Simulation summary

## CsLiH<sub>4</sub>SO<sub>5</sub> [Cm, No. 8]
PBE results
calculated smallest direct gap: 4.969 eV